Pt2SSe3 (P3m1), neutral H interstitial, 24-atom cell, from the pure elements; r2SCAN+D3(BJ); formation energy: 0.70 eV
Ta4Nb2C3 (P31m), neutral Nb interstitial, 27-atom cell, from the pure elements; r²SCAN; formation energy: 7.76 eV
BaAuIn2Ge (I4mm), neutral vacancy on the In sublattice, 25-atom cell, from the pure elements; GGA-PBEsol; formation energy: 1.04 eV
Mg3Cd3S4Te2 (Cm), neutral vacancy on the S sublattice (site 3 of 4), 36-atom cell, from the pure elements; GGA-PBEsol; formation energy: 2.78 eV
W3MoS3Te5 (P1), neutral H interstitial, 24-atom cell, from the pure elements; rVV10; formation energy: 0.75 eV
ordered Hf0.6Ti0.4Se2 (P-3m1), neutral vacancy on the Hf sublattice (site 1 of 2), 45-atom cell, from the pure elements; HSE06+D3(BJ) (remark: doubtful: it includes the strain energy of another functional's geometry); formation energy: 9.22 eV
Mg2NiCu3 (R-3m), neutral Cu vacancy, 24-atom cell, from the pure elements; HSE (remark: doubtful: it includes the strain energy of another functional's geometry); formation energy: 1.04 eV
La2IrNi4Sb3 (P-4m2), neutral vacancy on the Ni sublattice (site 1 of 3), 30-atom cell, from the pure elements; r2SCAN+rVV10 (remark: doubtful: it includes the strain energy of another functional's geometry); formation energy: 0.28 eV